Formula & Symmetry & System & Theory & Remark & Result \\
\hline
clean m-ZrO₂(1̄11) & - & C atom (bonded to 2 H and 2 C) of intact adsorbed EtCOOH, adsorbed at an areal density of 0.75/nm² & HSE06 ΔSCF on r²SCAN+rVV10 geometries & not checked against measurements; at best metastable, as a reacted form is lower; a bond of the surface opens & core-level C 1s binding-energy shift (relative to C bonded to 2 H and 2 C in gaseous EtCOOH) -1.53 eV \\
reaction Hf(N(CH3)2)4* → Hf(CH3NCH2)(N(CH3)2)3* + H* on Si-terminated HfSi(210) (axes b < c < a) & - & - & rev-vdW-DF2 & this method puts whole depositions too far uphill & reaction energy (each species adsorbed separately) -0.20 eV \\
bilayer of ZrSSe (S-Zr-Se from the bottom) in AbC CaB stacking & - & bottom-up stacking notation, uppercase anions & rev-vdW-DF2 & not checked against measurements & electrostatic potential step (vacuum above minus below) -109.8 mV \\
dissociation of [TiO(C₃H₄O₄)(H₂O)₄]²⁺ into [TiO(C₃H₃O₄)(H₂O)₃]⁺, H₂O and H⁺ in water & - & ligand, in any protonation state: malonate & DLPNO-CCSD(T)/CBS//B3LYP-D4 plus ωB97M-V/SMD solvation with no outer waters and a literature proton hydration energy & the same calculation in ωB97M-V/SMD missed its lab check; the method's mean absolute error on like measurements is 4.4 log units & pKa at 25 °C -7.9 \\
zinc-blende Ge₀.₅Si₀.₅ & - & Fe-on-Si substitution (FeSi), ordered structure, charge state -2, 4 unpaired electrons & DFT-HSE06 & its small supercell probably lowers the symmetry & on-site force constant of Fe (softest direction) 10.0 eV/Å²; on-site force constant of Fe (intermediate direction) 10.2 eV/Å²; on-site force constant of Fe (stiffest direction) 11.0 eV/Å² \\
alpha-Al₂O₃ & #167 & pair made of an Al monovacancy and a La-on-Al substitution (VAl–LaAl), in the q = -3 charge state & DFT-r2SCAN & such values missed their lab check & initial-state O 1s binding-energy shift from the perfect crystal (one atom 1.1 Å from the defect's centre) -1.55 eV; initial-state O 1s binding-energy shift from the perfect crystal (one atom 1.8 Å from the defect's centre) -1.21 eV; initial-state O 1s binding-energy shift from the perfect crystal (one atom 2.1 Å from the defect's centre) -1.28 eV; initial-state O 1s binding-energy shift from the perfect crystal (one atom 2.2 Å from the defect's centre) -1.16 eV; initial-state O 1s binding-energy shift from the perfect crystal (one atom 2.5 Å from the defect's centre) -1.30 eV; initial-state O 1s binding-energy shift from the perfect crystal (one atom 2.8 Å from the defect's centre) -1.11 eV \\
monoclinic HfO₂ & - & pair made of a Sr-on-Hf substitution and a N-on-O substitution (SrHf–NO), charge +2, spin 1/2, on the O site with 3 Hf at a mean 2.08 Å, about C1 symmetry, nucleus: O with 1 N at 1.34 Å, 2 Hf at 2.14 to 2.36 Å and 1 Sr at 2.37 Å, 1.34 Å from the atom with the most spin & DFT-HSE06 & - & isotropic ¹⁷O hyperfine coupling a -14.6 MHz; axial ¹⁷O hyperfine coupling b (A∥ = a + 2b) -25.6 MHz; quadrupole coupling eQVzz/h of ¹⁷O -11.9 MHz; field-gradient asymmetry η 0.43; net spin on the atom (in its Voronoi cell) 0.138 electrons; net s spin on the atom (in its PAW sphere) 0.002 electrons \\
Mo₃Si & #223 & Rh-on-Si substitution (RhSi), chemical-potential range limited by precipitation of the pure elements or by vacancies forming spontaneously, without other compounds as competing phases & DFT-r2SCAN & not checked against measurements & solution energy (Mo-rich, Rh from bulk Rh) 0.00 eV; solution energy (Si-rich, Rh from bulk Rh) 1.32 eV \\